crystal  symmetry  functional  result  experimental value
Na4O3Sn  Cc, No. 9  DFT (r2SCAN)  ΔE_hull 0.0 meV atom⁻¹; atomisation energy per atom 3.55 eV/atom; crystal density 3.25 g/cm^3; SOC-corrected formation energy -1.536 eV/atom  -
AsInSe3  Cmc2_1, No. 36  r²SCAN+rVV10  ΔE_hull 4 meV atom⁻¹; atomisation energy per atom 3.16 eV/atom; crystal density 5.74 g/cm^3  -
F3Ga  Cmcm, No. 63  DFT (r2SCAN)  ΔE_hull 10 meV atom⁻¹; atomisation energy per atom 4.26 eV/atom; crystal density 3.90 g/cm^3  F3Ga (R-3c): cohesive energy 4.35 eV per atom (heats of formation); F3Ga (rhombohedral, R-3c): density 4.47 g/cm³
La4Mn5O22Si4  C2/m, No. 12  r²SCAN+U  ΔE_hull 0.0 meV atom⁻¹; crystal density 5.13 g/cm^3  -